According to harmonic transition-state theory on r²SCAN+rVV10//rev-vdW-DF2, H2O2* → 2 OH* on O-precovered Rh(111) (11.9 O/nm²) (supercell area of 1.01 nm²) (remark: the same calculation in rev-vdW-DF2 missed its lab check on clean surfaces' barriers; the energy of spin polarization is rev-vdW-DF2's; any barrier to entering the layer is left out; the slab's lower magnetic state isn't used) has a log₁₀ of the reaction probability per gas-surface collision at 300 °C, without blocking by the layer of -0.5.